The complex formed by a substitutional P impurity at the Si site and a substitutional B impurity at the C site in beta-SiC (3C polytype, charge +1, spin 1/2, about Cs symmetry, nucleus: Si with 3 C at 1.89 Å and 1 B at 1.95 Å, 1.95 Å from the atom with the most spin) was studied in PBEsol on HSE06 geometries (remark: probably depends on the cell's size; the isotropic part lacks core polarization), where its isotropic ²⁹Si hyperfine parameter A_iso equals 11.4 MHz and its ²⁹Si anisotropic hyperfine parameter b (with A∥ = a + 2b) equals 0.46 MHz.